Computed values

With harmonic transition-state theory on r2SCAN+rVV10//rev-vdW-DF2, we obtain for the decomposition of RhCl(CO)2* to RhCl(CO)* + CO* on Cl-covered Al/Rh-terminated RhAl(110) at 5.9 Cl/nm² (1.01 nm² of surface per periodic cell) (remark: the same calculation in rev-vdW-DF2 missed its lab check on clean surfaces' barriers; may be too fast, as any rise to the separated fragments isn't counted) a log10 of the probability of reaction per impinging gas molecule at 300 °C, provided the layer does not block it of 0.0.
With harmonic transition-state theory on rev-vdW-DF2, we obtain for the reaction RuCp2* → Ru(cyclo[CCHCHCHCH])(Cp)* + H* on Ru(10-15) precovered with 8.9 CO per nm² (1.69 nm² of surface per periodic cell) (remark: this method missed its lab check on clean surfaces' barriers; any barrier to entering the layer is left out; may be too fast, as any rise to the separated fragments isn't counted) a log10 of the probability of reaction per impinging gas molecule at 300 °C, provided the layer does not block it of 0.0.
Calculations on the reaction Rh(CH2CHCH2)(CO)2* → Rh(CH2CHCH2)(CO)* + CO* on Si-terminated MnP-type RhSi(011) (axes b < a < c) precovered with 20.2 Rh per nm² (1.58 nm² of surface per periodic cell) with harmonic transition-state theory on RPBE//rev-vdW-DF2 (remark: the surface itself rearranges; may be too fast, as any rise to the separated fragments isn't counted) yield a log₁₀ of the surface reaction probability per collision from the gas phase at 300 °C of 0.0.
Calculations on the surface reaction NbCl5(a) → NbCl4(a) + Cl(a) on the Si termination of NbSi2(10-12) in the presence of 13.7 preadsorbed Si atoms per nm² (1.53 nm² of surface per periodic cell) with harmonic transition-state theory on rev-vdW-DF2 (remark: this method missed its lab check on clean surfaces' barriers; the layer has a lower arrangement that the search missed; the surface itself rearranges; may be too fast, as any rise to the separated fragments isn't counted) yield a log₁₀ of the surface reaction probability per collision from the gas phase at 300 °C of 0.0.